H/Si(001)-(2×1) (fully covered apart from the reacting sites), band of the symmetric Ge-H stretch of GeH3 bonded to Ge (one mode per cell) at the reacting site before the step GeH3* → GeH* + H2(g) (at the two atoms of one dimer (Ge-GeH3 and Ge-H)), 2.4 nm² per periodic cell
functional: r2SCAN+rVV10
remark: not checked against measurements; this method's intensities are noisy on Si and Ge, and weak ones by twofold or more
infrared intensity (per cell, field normal to the surface): 40 km/mol

(101) surface of α-cristobalite SiO2 with 4.9 Q³ silanols/nm², band of the bend of OH bonded to Ru and Si (one mode per cell) at the reacting site after the step O-H* + Ru(EtCp)(dmpd) → O-Ru(EtCp)* + Hdmpd (dmpd = 2,4-dimethylpentadienyl), 1.6 nm² per periodic cell
functional: PBEsol
remark: not checked against measurements; the product may have lower forms; rough, from few k-points
infrared intensity (per cell, summed over both in-plane directions): 380 km/mol